Calculated properties

SiH2Cl2 adsorbed on bare Ge(111), with adatoms and rest atoms (2×2) (coverage 0.60 per nm², intact) was studied in r2SCAN+rVV10 (remark: this method missed its lab check; at best metastable, as a reacted form is lower in r2SCAN+rVV10), where its adsorbate binding energy E_b (more negative = stronger binding) equals -0.40 eV. Within rev-vdW-DF2, the band of the O-H stretch of OH bonded to Hf and Si (one mode per cell) at the reacting site after the step O-H* + Hf(NEt2)4 → O-Hf(NEt2)3* + HNEt2 on α-cristobalite SiO2(101) with 4.9 single silanols per nm² (1.6 nm² cell) (remark: the product may have lower forms) is found to have an avg. bond length (stretching bonds) of 0.979 angstrom. Within HSE06 on r2SCAN geometries, the O atom (of those within 4 Å) whose 1s level changes most at an O vacancy (charge +2) in amorphous multicomponent oxide with In, Ga and Zn cations in a mole ratio of 4:1:1 (remark: such values missed their lab check; a learned potential made the glass; some sites include a lasting rearrangement of the glass) is found to have a mean magnitude of the ¹⁷O quadrupolar coupling constant C_Q over 31 sites of 3.86 MHz, a smallest absolute ¹⁷O quadrupole coupling constant C_Q among 31 sites of 1.06 MHz, a largest absolute ¹⁷O NQCC (C_Q) of 31 oxygen sites of 6.64 MHz, a ¹⁷O C_Q magnitude std. dev. (1σ, 31 sites) of 1.59 MHz, a mean absolute ¹⁷O NQCC (C_Q) for the 5 sites with a first coordination shell of 2 In and 1 Ga of 5.41 MHz and an average absolute quadrupolar coupling constant C_Q of O-17, 4 sites bonded to 2 In, 1 Ga and 1 Zn of 2.99 MHz. An O atom (bonded to 4 In at 2.09 to 2.33 Å) in amorphous In-Ga-Zn oxide (In:Ga:Zn = 3:2:1) (defect-free, quenched sample 8) was studied in r2SCAN (remark: such values missed their lab check; a learned potential made the glass), where its NQCC C_Q for ¹⁷O equals 3.26 MHz and its quadrupole asymmetry parameter η equals 0.82. Within PBEsol, the Al solute atom at the (111) surface of Co in Fm-3m (unreconstructed vicinal (332) surface, close-packed B-type steps (triangular microfacet), terrace width 11.3 Å, Al adatom in an fcc hollow site on the terrace, one per 7.3 Å of step length) is found to have a vertical distance above the unrelaxed terrace plane of 1.82 angstrom and a d_min(Al-Co) of 2.36 angstrom. Within r2SCAN ΔSCF, an O atom (neighbours Zn at 1.93 Å (which has 4 O), Zn at 1.97 Å (4 O), Zn at 1.98 Å (3 O), Zn at 2.01 Å (3 O); 1.94 Å from the defect) at an O vacancy with one H 4.2 Å away (charge -1; as H on metal; the missing O was bonded to 1 Ga and 3 Zn; the metals nearest to the vacant site are Zn at 1.4 Å, Zn at 1.4 Å, Zn at 1.6 Å, Zn at 3.4 Å and Zn at 3.4 Å) in amorphous In-Ga-Zn oxide (In:Ga:Zn = 1:3:6) (remark: not checked against measurements; a learned potential made the glass; metals trap two of the electrons, and in HSE06 such forms are almost never as stable as charge +1; without the cell's charged background, about 0.2 eV higher per unit of positive charge) is found to have an O 1s chemical shift in binding energy, referenced to the average of all O sites in the defect-free film of -1.07 eV. Within HSE06, an As_Ga center in Al₃GaP₄ in P-43m (ordered phase of the alloy) is found to have a nearest-neighbor As-P distance (charge state +2) of 2.35 angstrom, an off-centre displacement of the As atom at charge +2 of 0.01 angstrom, a nearest-neighbor As-P distance (charge state 0) of 2.49 angstrom and an off-centre displacement of the As atom at charge 0 of 0.00 angstrom. Within RPBE on r2SCAN geometries, Na migration by the vacancy mechanism in IrAl in Pm-3m (on Al's site, paired with a vacancy of Al) (remark: not checked against measurements; may not be converged with the cell's size) is found to have a vacancy–solute binding energy, positive for attraction of -0.28 eV.